Computed values

monoclinic ZrTaTe$_6$ [#6] by r2SCAN+rVV10 → volume 28 Å³/atom
orthorhombic LiSi$_6$As$_3$ [#36] by r2SCAN → density 3.18 g/cm³, energy above competing phases 38 meV/atom, cohesive energy 3.97 eV/atom
monoclinic RhTeCl [#12] by r2SCAN+D4 → formation energy -0.7 eV/atom
RbVB2O6 [Cc] by r2SCAN (remark: without LO-TO splitting) → highest zone-center phonon 1442 cm-1